At the r2SCAN level, ReCu72Si23 in P-6m2 (spin polarisation off) shows a formation energy of 0.0 eV/atom.

According to r2SCAN, MgCdO2 in R-3m has a formation energy of -2.1 eV/atom.

At the r2SCAN level, Li2CaAg2 in P4/mmm shows a formation energy of -0.2 eV/atom.

At the r2SCAN level, UNiAs2 in P4/nmm shows a formation energy of -0.8 eV/atom.

According to HSEsol, CdSiSb2 in I-42d has a formation energy of 0.0 eV/atom.

At the r2SCAN+rVV10 level, Sr8Mn15CdSb16 in Cm shows a formation energy of -0.7 eV/atom.

At the r2SCAN level, Li3CuMg8In4S16 in Cm shows a formation energy of -1.3 eV/atom.

At the r2SCAN level, HfTi5N5 in Cm shows a formation energy of -1.8 eV/atom.

According to r2SCAN+rVV10, Na6MgO4 in P63mc has a formation energy of -1.7 eV/atom.

At the HSE06+D3 level, defect chalcopyrite CdAl2Te4 in I-4 shows a formation energy of -0.5 eV/atom.

According to HSEsol, In15SbTe8Se16 in Cm has a formation energy of -0.5 eV/atom.

According to r2SCAN, Ti2SiN in P63/mmc has a formation energy of -1.3 eV/atom.